First-principles data

Crystal	Space group	Case	Theory	Remark	Result	experiment
(100)-oriented θ-Al2O3 surface	-	17.2 Å film	MACE-MPA-0 (machine-learned potential)	-	surface energy 0.63 J/m2	Al2O3 (phase not stated): mean surface energy = 0.905 J/m² (polycrystal)
RbNaO2	Pmmn	-	PBEsol	-	calculated band gap 1.75 eV	-
α-GeTe	R3m	(11-20) surface, 10.5 Å film	HSE06	-	electron affinity 4.11 eV	GeTe (R3m): electron affinity = 4.2 eV (2e+20 carriers per cm³, from Al-Al2O3-GeTe junction, tunnelling)
ZrWCO	R3m	Hf_{Zr}, 1 in 7	r²SCAN	doubtful: it includes the strain energy of another functional's geometry	substitution energy -0.11 eV	-